Computed values

1. α-cristobalite SiO2(101) with 4.9 single silanols per nm², band of the torsion of OH bonded to Hf (one mode per cell) at the reacting site after the step Hf-O-H* + TiCl4 → Hf-O-TiCl3* + HCl (earlier: HfCl4 binds at O-H and loses Cl as HCl, then H2O replaces the grafted group's Cl with OH, releasing HCl (three times)), 1.6 nm² cell: r2SCAN+rVV10 (remark: not checked against measurements; the product may have lower forms; less sure, as it couples to atoms that were held) I<sub>IR</sub> per cell (E ⊥ surface) 14 km/mol